DFT results

## CoInF6 (space group P-1)
r2SCAN+U results
Co-projected ⟨ω_ph⟩: 283 cm-1
In-projected ⟨ω_ph⟩: 176 cm-1
F-projected ⟨ω_ph⟩: 291 cm-1

## SrV4O9 (space group P4/n)
r2SCAN+U results
Sr-projected ⟨ω_ph⟩: 141 cm-1
V-projected ⟨ω_ph⟩: 359 cm-1
O-projected ⟨ω_ph⟩: 445 cm-1

## Sr3Ir4Ga4 (space group I-43m, cubic)
r2SCAN results
Sr-projected ⟨ω_ph⟩: 107 cm-1
Ir-projected ⟨ω_ph⟩: 118 cm-1
Ga-projected ⟨ω_ph⟩: 167 cm-1

## Cu2MgSnTe4 (space group I-4, tetragonal)
r2SCAN+rVV10 results
Cu-projected ⟨ω_ph⟩: 123 cm-1
Mg-projected ⟨ω_ph⟩: 234 cm-1
Sn-projected ⟨ω_ph⟩: 127 cm-1
Te-projected ⟨ω_ph⟩: 109 cm-1

## Mg3CoCl8 (space group R-3m)
r2SCAN+U+rVV10 results
Mg-projected ⟨ω_ph⟩: 248 cm-1
Co-projected ⟨ω_ph⟩: 156 cm-1
Cl-projected ⟨ω_ph⟩: 187 cm-1

## La2O (space group P4/mmm, tetragonal)
r2SCAN results
La-projected ⟨ω_ph⟩: 86 cm-1
O-projected ⟨ω_ph⟩: 267 cm-1

## EuSnTeO6 (space group P312, trigonal)
r2SCAN results
Eu-projected ⟨ω_ph⟩: 98 cm-1
Sn-projected ⟨ω_ph⟩: 205 cm-1
Te-projected ⟨ω_ph⟩: 243 cm-1
O-projected ⟨ω_ph⟩: 420 cm-1

## BaSrAuP (space group F-43m, cubic)
r2SCAN+rVV10 results
Ba-projected ⟨ω_ph⟩: 87 cm-1
Sr-projected ⟨ω_ph⟩: 95 cm-1
Au-projected ⟨ω_ph⟩: 50 cm-1
P-projected ⟨ω_ph⟩: 170 cm-1

## MnGaSn (space group I4/mmm, tetragonal)
r2SCAN results
Mn-projected ⟨ω_ph⟩: 163 cm-1
Ga-projected ⟨ω_ph⟩: 134 cm-1
Sn-projected ⟨ω_ph⟩: 109 cm-1

## WMoO4 (space group Cmmm, orthorhombic)
r2SCAN+U results
W-projected ⟨ω_ph⟩: 181 cm-1
Mo-projected ⟨ω_ph⟩: 237 cm-1
O-projected ⟨ω_ph⟩: 470 cm-1

## LiSr4Si4N8F (space group P4nc, tetragonal)
r2SCAN results
Li-projected ⟨ω_ph⟩: 447 cm-1
Sr-projected ⟨ω_ph⟩: 141 cm-1
Si-projected ⟨ω_ph⟩: 537 cm-1
N-projected ⟨ω_ph⟩: 559 cm-1
F-projected ⟨ω_ph⟩: 238 cm-1

## Ba5Dy8Zn4O21 (space group I4/m)
r2SCAN results
Ba-projected ⟨ω_ph⟩: 103 cm-1
Dy-projected ⟨ω_ph⟩: 147 cm-1
Zn-projected ⟨ω_ph⟩: 195 cm-1
O-projected ⟨ω_ph⟩: 372 cm-1

## La2Rh3Si5 (space group Ibam, orthorhombic)
r2SCAN results
La-projected ⟨ω_ph⟩: 123 cm-1
Rh-projected ⟨ω_ph⟩: 148 cm-1
Si-projected ⟨ω_ph⟩: 274 cm-1

## LiBaBi (space group P6_3/mmc, hexagonal)
r2SCAN+rVV10 results
Li-projected ⟨ω_ph⟩: 281 cm-1
Ba-projected ⟨ω_ph⟩: 74 cm-1
Bi-projected ⟨ω_ph⟩: 64 cm-1

## BaC2S2O6F6 (space group C2/c)
r2SCAN+rVV10 results
Ba-projected ⟨ω_ph⟩: 93 cm-1
C-projected ⟨ω_ph⟩: 965 cm-1
S-projected ⟨ω_ph⟩: 672 cm-1
O-projected ⟨ω_ph⟩: 499 cm-1
F-projected ⟨ω_ph⟩: 375 cm-1

## Be2SnGeAs4 (space group I-4, tetragonal)
r2SCAN results
Be-projected ⟨ω_ph⟩: 469 cm-1
Sn-projected ⟨ω_ph⟩: 145 cm-1
Ge-projected ⟨ω_ph⟩: 193 cm-1
As-projected ⟨ω_ph⟩: 179 cm-1